Computed values

compound & symmetry & system & theory & remark & result \\
\hline
boron substituting for gallium at the 180-degree domain wall on (10-10) in wurtzite GaN & - & zigzag inversion domain boundary (IDB*), charge state q = 0, one defect per 99 Å² of wall & PBEsol on r2SCAN+rVV10 geometries & not checked against measurements & binding energy to the wall (positive if they attract) 0.171 eV; size of its energy difference between the two domains 0.000 eV \\
CH3Cl adsorbed on α-cristobalite SiO2(101) with 4.9 × 10¹⁴ single silanols per cm² & - & 0.61 intact molecules per nm² & r2SCAN+rVV10 & - & shortest hydrogen bond (O-H···Cl, from the surface's H to the acceptor) 2.19 Å; largest change in C-Cl bond length on adsorption 0.012 Å; largest change in C-H bond length on adsorption 0.002 Å \\
Ti2N & P42/mnm & Ge migration by the vacancy mechanism, on Ti's site, paired with a vacancy of Ti & RPBE on r2SCAN geometries & the same calculation in r2SCAN missed its lab check & activation energy of diffusion at a fixed vacancy concentration 1.37 eV \\
amorphous gallium zinc oxide with an atomic Ga:Zn ratio of 1:5 & - & O atom (bonded to 4 Zn; 3.01 Å from the defect) at an O vacancy (charge 0; the missing O was bonded to 1 Ga and 3 Zn; nearest metals Zn at 1.3 Å, Zn at 1.6 Å, Zn at 1.8 Å, Ga at 2.3 Å and Zn at 3.3 Å) & LAK on r2SCAN geometries & such values missed their lab check; a learned potential made the glass & quadrupole coupling C_Q of ¹⁷O 1.77 MHz \\
LaTe3 & Cmcm & r²SCAN geometry, a < c < b setting & PBEsol + Boltzmann transport with a constant relaxation time & the same calculation in r2SCAN missed its lab check on Hall coefficients for a constant mean free path; without dispersion, so weakly bound layers or chains may lie too far apart; may not be converged; so anisotropic that a polycrystal's value can lie far from the mean; numerically unsure, as it hardly conducts in one direction & ordinary weak-field Hall coefficient at 295 K (negative if electron-like) (field along a) -3.53 ×10⁻¹⁰ m³/C; ordinary weak-field Hall coefficient at 295 K (negative if electron-like) (field along b) 0.471 ×10⁻¹⁰ m³/C; ordinary weak-field Hall coefficient at 295 K (negative if electron-like) (field along c) -4.64 ×10⁻¹⁰ m³/C; ordinary weak-field Hall coefficient at 295 K (negative if electron-like) (averaged over directions) -2.57 ×10⁻¹⁰ m³/C \\
incoming H atom adsorbed on Ru(0001) with 2.5 CN per nm² already on the surface & - & in-plane cell area 1.59 nm² & rev-vdW-DF2 & this method missed its lab check on clean surfaces; the clean surface's cell may differ in width & change in adsorption energy from the clean surface (positive if weaker) 0.04 eV \\
the aqueous cleavage of the Ge-H bond of GeH(GeH3)2-H (a cluster model of germanium) by F⁻ & - & 2 further explicit waters, etchant at 1 mol/L, direct path with no adduct & ωB97M-V/SMD//B3LYP-D4 & this method missed its lab check & electronic energy of the reactant complex relative to the separated reactants -19.7 kJ/mol; electronic energy of the transition state relative to the separated reactants (Ge-F forms, Ge-H breaks and H transfer) 119.5 kJ/mol; electronic energy of the product complex relative to the separated reactants 10.6 kJ/mol \\
gas-phase reaction GeH3(SiH3) → GeH2 + SiH4 & - & - & CCSD(T)//PBE0-D3(BJ) & not checked against measurements & reaction enthalpy at 298 K 161.7 kJ/mol \\
arsenic-substituted Al0.67Sc0.33N in the wurtzite structure at an anion-site concentration of 4.17% & - & zero pressure, one Al32Sc16N46As2 SQS & HSE06 & the same calculation in r2SCAN+rVV10 missed its lab check & electromechanical coupling kt² 13.1 % \\
polar o-ZrO2 with 6.25% of the cations replaced by Y and 1.56% of the O sites left vacant as compensation & - & (111) layer under equibiaxial strain of +1%, one Zr30Y2O63 special quasi-random cell, domain-wall-free switching through Pbcm with oxygen displaced across the cation layers & HSE06 on r2SCAN+rVV10 geometries & - & computed band gap (at the transition state) 4.8 eV \\
AlMe3 adsorbed on bare Si(111), with adatoms and rest atoms (2×2) & - & coverage 0.65 per nm², intact & r2SCAN+rVV10 & at best metastable, as a reacted form is lower in r2SCAN+rVV10 & deformation energy of the surface 0.05 eV; deformation energy of the adsorbate 0.43 eV; interaction energy of the deformed adsorbate and surface -1.62 eV; nonlocal dispersion term of the adsorption energy -0.29 eV \\
AlIr & Pm-3m & unsupported 3.14-nm-thick nanosheet with (100) faces, made, 21 atomic planes, both outermost planes Al, [011] transport at 300 K & PBEsol on rescaled r2SCAN geometries & not checked against measurements & ballistic conductance per width 15.1 G₀/nm; ballistic conductance per cross-sectional area 0.373 ×10¹⁵ S/m²; ratio to the bulk's ballistic conductance per area 1.16; ratio to the bulk's conductivity (at the same constant relaxation time) 0.961; share of the ballistic conductance in the majority spin channel 55 % \\
electron-impact cracking of Rh(NH2)(OAc)2 gas to Rh(OAc)2⁺ + NH2 + 2e⁻ & - & - & ωB97M-V//ωB97X-D3(BJ) & not checked against measurements; a ground state's spin is unsure & thermochemical threshold energy at 0 K 10.40 eV \\
hydroxylated monoclinic ZrO2(-111), with 4.5 bridging OH per nm² & - & reaction O-H* + Ru(EtCp)2 → O-Ru(EtCp)* + EtCpH (Ru(EtCp)2 = bis(ethylcyclopentadienyl)ruthenium) at a full inhibitor layer of ethanol (bound by EtOH + OH* → C2H5O* + H2O; 4.5 per nm²), less one molecule per cell,, 1.33 nm² cell & rev-vdW-DF2//r2SCAN+rVV10 & not checked against measurements & transition-state energy (relative to the separated reactants) 1.63 eV; activation barrier (from the adsorbed state) 2.36 eV; shift of the transition-state energy by the inhibitor (inhibited less uninhibited surface, each at its best site) 0.75 eV; reaction energy (from the separated reactants to the adsorbed products) 1.01 eV; reaction energy (from the separated reactants to the separated products) 2.07 eV \\
wurtzite Ga0.75Sc0.25N doped with 4.17% Gd on the cation sites & - & σ = 0, Ga34Sc12Gd2N48 SQS (one configuration), homogeneous P reversal, wurtzite → h-BN-like → inverted wurtzite & r2SCAN+rVV10 & 4f levels left out & volume per cation site (at the transition state) 23.64 Å³; c/a ratio (at the transition state) 1.336; computed band gap (at the transition state) 1.8 eV \\
the reaction SiH2I* → SiHI* + H* on Si-terminated TaSi2(10-12) & - & - & harmonic transition-state theory on rev-vdW-DF2 & this method missed its lab check on barriers & log10 of the forward rate constant in s⁻¹ (200 °C) 11.4; log10 of the forward rate constant in s⁻¹ (300 °C) 11.8; log10 of the forward rate constant in s⁻¹ (400 °C) 12.0; log10 of the backward rate constant in s⁻¹ (300 °C, per site at unit coverages) 8.4 \\
TiZrPb2O6 & R3m & Ru at the Ti position, μi = μi(pure element) for every species & HSE06 & a hybrid suits this metal reservoir poorly; not checked against measurements & formation energy with Fermi level at valence band top (charge -1) 8.92 eV; formation energy with Fermi level at valence band top (charge -2) 11.67 eV; formation energy with Fermi level at valence band top (charge -4) 19.38 eV \\
a-InGaZnO4 with OH coverage of 6.9 nm⁻² & - & C atom (in C5HF6O2; bonded to H and 2 C) of reacted hexafluoroacetylacetone (enol) (split into C5HF6O2 (on Ga) and H (on O)), adsorbate coverage of 0.86 per nm² & PBEsol ΔSCF on r2SCAN+rVV10 geometries & its lab check passed, but had no case like this; one small patch, and a learned potential made the glass; the surface is metastable, as it has a lower form; other products may be lower; less sure, as electrons probably drifted into a level that the hole pulls down & core-level C 1s binding energy (from the vacuum level of the adsorbate-free surface, calibrated to one measured line) 290.04 eV \\
In2O3 in the amorphous phase & - & O atom (bonded to 4 In; 3.29 Å from the defect) at an O vacancy holding two H (charge 0; as two H on metals; the missing O was bonded to 4 In; nearest metals In at 2.0 Å, In at 2.1 Å, In at 2.9 Å, In at 3.2 Å and In at 3.6 Å) & r²SCAN & such values missed their lab check; a learned potential made the glass; the structure isn't a minimum in HSE06 & quadrupole coupling C_Q of ¹⁷O 2.84 MHz; field-gradient asymmetry η 0.77 \\
amorphous HfO2 with 6.7×10¹⁴ OH/cm² & - & HfCl4 adsorbed on a full inhibitor layer of benzenethiol (bound by PhSH + OH* → C6H5S* + H2O; 4.2 per nm²), less one molecule per cell,, A = 1.19 nm² per cell & ωB97M-V//r2SCAN+rVV10 & not checked against measurements; one patch of a glass that a learned potential made & molecular adsorption energy (negative if bound) -1.61 eV \\
pair of neutral He and W atoms in vacuum & - & lowest electronic state found, unrestricted calculation & scalar-relativistic r2SCAN & - & expectation value of S² (0.35 Å apart) 6.03; expectation value of S² (0.4 Å apart) 6.03; expectation value of S² (0.45 Å apart) 6.03; expectation value of S² (0.5 Å apart) 6.03; expectation value of S² (0.6 Å apart) 2.22; expectation value of S² (0.7 Å apart) 2.20 \\
free-standing HfO2 slab (parent phase: polar orthorhombic Pca21, orientation: (001), cation layers: 6) & - & polar axis c, 1×2 cell, with 2 × (OH⁻ added on the positive face and H⁺ added on the negative face), doped with 1 Ta for Hf and 1 N for O per 52 Å² cell, dopants in the outermost cation layer at the polarization's positive face & r2SCAN+rVV10 & not checked against measurements; includes a lasting rearrangement of the host & shortest distance from Ta to N 2.23 Å; mean change in the bond vectors far from the dopants 0.02 Å \\
otherwise clean Si(001)-2×1 & - & reaction CH3* + H* → CH4(g) (recombinative desorption) at the two atoms of one dimer (Ge-CH3 and Ge-H), 2.36 nm² cell & r2SCAN+rVV10 & other bonds change too; the surface rearranged as it relaxed & C-H distance at the transition state (a bond that the reaction forms) 1.53 Å; Ge-C distance at the transition state (a bond that the reaction breaks) 2.18 Å; Ge-H distance at the transition state (a bond that the reaction breaks) 1.97 Å; lower bound on the transition state's imaginary frequency 1259 cm-1 \\
Cu & Fm-3m & [010] step on the (100) surface, vicinal (501), 8.9 Å terraces, step height 1 ML, no reconstruction, Cu site with CN = 9 for r_cut = 3.03 Å & PBEsol & - & outward displacement from the bulk site (normal to the vicinal surface) 0.03 Å; mean change in its bond lengths from the bulk -0.3 %; centre of its occupied d states (relative to the Fermi level) -2.54 eV \\
ZrHfO4 & Pc & Hf monovacancy, polar orthorhombic phase, Hf and Zr in alternate (001) planes, charge -1, spin 1/2, about C1 symmetry, nucleus: Hf with 7 O at 2.08 to 2.29 Å, 2.98 Å from the atom with the most spin & PBEsol on HSE06 geometries & the state is in doubt; the isotropic part lacks core polarization & isotropic ¹⁷⁷Hf hyperfine coupling a 26.3 MHz; axial ¹⁷⁷Hf hyperfine coupling b (A∥ = a + 2b) 4.32 MHz \\
oxidative attack of aqueous H2O2 on the Ge–Si bond of the Ge(OSiH3)(SiH3)2-SiH3 cluster used to model SiGe below its native oxide & - & extra explicit H2O: 3, etchant: 1 mol/L, reaction type: multistep oxidation & B3LYP-D4/C-PCM & this method missed its lab check; ωB97M-V's barriers for Ge and SiGe are far above those from measured etch rates & Gibbs energy rise at 25 °C (between the two points that set ωB97M-V's barrier) 97.4 kJ/mol \\
In4AsP3 & P-43m & H at an interstitial site, ordered alloy, chemical potentials referenced to the elemental phases & HSE06 & a lower state may be missing; not checked against measurements & formation energy with Fermi level in mid gap 0.75 eV; most stable charge with Fermi level in mid gap 1 e; formation energy with Fermi level at valence band top (charge +1) 0.18 eV; formation energy with Fermi level at valence band top (charge -1) 2.42 eV \\
glassy HfF4 & - & reaction Hf* + 4 F* + 2 Hhfac(g) → Hf vacancy + HfF2(hfac)2(g) + 2 HF(g) at a top Hf atom (originally bonded to 6 F), surface area of 1.39 nm² per cell & r2SCAN+rVV10 & this method missed its lab check on which materials etch; one site of one small amorphous model & overall reaction energy per atom removed 2.47 eV \\
gas-phase ion-pair formation e⁻ + InMe(OSiH3) → InMe⁺ + SiH3O⁻ + e⁻ & - & - & B2GP-PLYP-D3(BJ)//ωB97X-D3(BJ) & not checked against measurements & thermochemical threshold energy at 0 K 6.93 eV \\
PF2 adsorbed on Ru/Si-terminated CsCl-type RuSi(110) & - & - & rev-vdW-DF2 & this method missed its lab check & formation energy (against HF(g), PH3(g) and H2(g)) -2.14 eV \\
SiH3I adsorbed on C54-TiSi2(111) with Si termination & - & - & rev-vdW-DF2 & a pose with a barely broken bond is lower; some starts fell apart, so it may be short-lived & Si-H bond length within the adsorbate 1.49 Å; Si-I bond length within the adsorbate 2.47 Å \\
amorphous In-Ga-Zn-O (In:Ga:Zn = 2:1:1) & - & O atom (bonded to 1 In, 1 Ga and 1 Zn; to 2 In and 1 Ga without the defect; 2.13 Å from the defect) at an O vacancy (charge +2; the missing O was bonded to 2 Ga and 1 Zn; nearest metals Zn at 2.0 Å, Ga at 2.2 Å, Ga at 2.3 Å, Ga at 2.5 Å and Ga at 3.3 Å) & LAK on r2SCAN geometries & such values missed their lab check; a learned potential made the glass & quadrupole coupling C_Q of ¹⁷O 3.59 MHz \\